Formula & System & Theory & Remark & Result \\
\hline
c-BN & Ru dopant on a B site, defect charge of +1 & GGA-PBEsol & from a small supercell, whose images affect the defect strongly & radial distance R of the 4 nearest N atoms from Ru 1.83 Å; harmonic ruthenium–nitrogen stretch constant for the 4 closest nitrogen atoms 25.5 eV/Å² \\
AlN & Ru dopant on an Al site, defect charge of +1 & r²SCAN & - & radial distance R of the 3 nearest N atoms from Ru 1.95 Å; harmonic ruthenium–nitrogen stretch constant for the 3 closest nitrogen atoms 12.7 eV/Å²; Ru–N distance (4th nearest N atom) 2.05 Å; Ru–N stretching force constant for the 4th nearest N atom 8.1 eV/Å² \\
GaN & Ru dopant on a Ga site, defect charge of +1 & GGA-PBEsol & from a small supercell, whose images affect the defect strongly & radial distance R of the 3 nearest N atoms from Ru 1.94 Å; harmonic ruthenium–nitrogen stretch constant for the 3 closest nitrogen atoms 11.1 eV/Å²; Ru–N distance (4th nearest N atom) 1.99 Å; Ru–N stretching force constant for the 4th nearest N atom 9.8 eV/Å² \\